Q: What does PBEsol with a finer k-mesh on r2SCAN+rVV10 geometries give for a polar Pca2_1 ZrO2(001) slab between the (110) faces of two tungsten electrodes shorted together (8 cation planes thick, bcc W strained to fit the film, abrupt single-domain model, polarization counted from cubic fluorite, with 1/2 O removed and 1/2 N added for each outermost cation at its top interface, at the bottom electrode) (remark: the same calculation in r2SCAN+rVV10 missed its lab check; includes any change in the interface's bonding)?
A: The ΔΦ_B for electrons (P away from electrode − P toward electrode) is -0.35 eV.

Task: estimate the RPBE on r2SCAN+rVV10 geometries result for a wurtzite Al0.67Sc0.33N(0001) thin-film capacitor with its top and bottom Mo(110) electrodes shorted together (8 cation planes thick, ordered alloy with zigzag chains of the rarer cation, bcc Mo strained to fit the film, abrupt single-domain model, with Al in place of the metal of the electrode's first plane at its top interface, at the top electrode) (remark: the same calculation in r2SCAN+rVV10 missed its lab check; an electrode reconstructed; includes any change in the interface's bonding).
Answer: ΔΦ_B for electrons (P away from electrode − P toward electrode) -0.59 eV

Q: What does r2SCAN+rVV10 give for a shorted capacitor of polar (Pca21) Hf0.5Zr0.5O2 (001) between Ti-ended TiN(111) electrodes (8 cation planes thick, ordered alloy, rock-salt TiN strained to fit the film, abrupt single-domain model, polarization counted from cubic fluorite, with Pt in place of the metal of the electrode's first plane at its top interface, at the top electrode) (remark: this method missed its lab check; an electrode reconstructed; includes any change in the interface's bonding)?
A: The ΔΦ_B for electrons (P away from electrode − P toward electrode) is -0.22 eV and the screening length λ_eff is -0.020 angstrom.

Q: What does RPBE on r2SCAN+rVV10 geometries give for a polar Pca2_1 ZrO2(001) slab between the (110) faces of two molybdenum electrodes shorted together (8 cation planes thick, bcc Mo strained to fit the film, abrupt single-domain model, polarization counted from cubic fluorite, with 1/2 O added and 1/2 H added for each outermost cation at its top interface, at the bottom electrode) (remark: the same calculation in r2SCAN+rVV10 missed its lab check; includes any change in the interface's bonding)?
A: The ΔΦ_B for electrons (P away from electrode − P toward electrode) is 0.03 eV.

Task: estimate the TASK on r2SCAN+rVV10 geometries result for a polar Pca2_1 Hf0.5Zr0.5O2(001) slab between the (110) faces of two molybdenum electrodes shorted together (8 cation planes thick, ordered alloy, bcc Mo strained to fit the film, abrupt single-domain model, polarization counted from cubic fluorite, with 1/2 O added and 1/2 H added for each outermost cation at its top interface, at the bottom electrode) (remark: the same calculation in r2SCAN+rVV10 missed its lab check; includes any change in the interface's bonding).
Answer: ΔΦ_B for electrons (P away from electrode − P toward electrode) 0.08 eV